First-principles data

PBEsol ΔSCF on r2SCAN geometries predicts that Lu on Hf's site next to interstitial Li in monoclinic HfO2 (P21/c) (charge 0, atom: Lu with 7 O at 2.20 to 2.31 Å and 1 Li at 2.59 Å, part of the defect) (remark: such values missed their lab check, which had only other elements) has a Lu 4d XPS chemical shift vs. Lu on the Hf site (q = -1) of 0.29 eV.